Simulation summary

Within r2SCAN+rVV10, rhombohedral NpIClF (R3m, No. 160) is found to have a distance to the next valence band of its spin of 0.00 eV and a distance to the valence top of the other spin of 0.92 eV.
Within r2SCAN meta-GGA, ThCr2Si2-type TlCo2Se2 (I4/mmm) is found to have a distance to the next valence band of its spin of 0.14 eV.
Within r2SCAN+U, monoclinic Li6CoOF6 (C2/m, No. 12) is found to have a distance to the next valence band of its spin of 0.59 eV.
rhombohedral Na2CdMnCl6 (R3, No. 146) was studied in r2SCAN+U, where its distance to the next valence band of its spin equals 0.15 eV.
rhombohedral Sr3Fe2O6 (R-3c, No. 167) was studied in r2SCAN+U, where its distance to the next valence band of its spin equals 0.00 eV.
Within r2SCAN+U, monoclinic AlCrW2O8 (P2/c, No. 13) is found to have a distance to the next valence band of its spin of 0.01 eV.
Within r2SCAN+U, monoclinic K2MgFeCl6 (C2/m, No. 12) is found to have a distance to the next valence band of its spin of 0.85 eV.
monoclinic Na2MnF5 (P2_1/c, No. 14) was studied in r2SCAN+U, where its distance to the next valence band of its spin equals 0.02 eV.
Within r2SCAN+U, Na6MnCl8 (Fm-3m) is found to have a distance to the next valence band of its spin of 0.03 eV.
tetragonal BaCoBr4 (I4_1/amd, No. 141) was studied in r2SCAN+U+rVV10, where its distance to the next valence band of its spin equals 0.01 eV.
rhombohedral RbGdTeS (R3m, No. 160) was studied in r2SCAN+rVV10, where its distance to the next valence band of its spin equals 0.00 eV.
monoclinic RbCoHfS3 (P2_1/m, No. 11) was studied in r2SCAN meta-GGA, where its distance to the next valence band of its spin equals 0.38 eV.
6H-LiBa3Ir2O9 was studied in r2SCAN meta-GGA, where its distance to the next valence band of its spin equals 0.00 eV.
trigonal CaCeInCl6 (P-31c, No. 163) was studied in r2SCAN+U, where its distance to the next valence band of its spin equals 0.00 eV and its distance to the valence top of the other spin equals 0.59 eV.
Within r2SCAN meta-GGA, monoclinic AgPdF4 (P2_1/c, No. 14) is found to have a distance to the next valence band of its spin of 0.00 eV.
Within r2SCAN meta-GGA, trigonal LaTiOsO6 (P312, No. 149) is found to have a distance to the next valence band of its spin of 0.01 eV.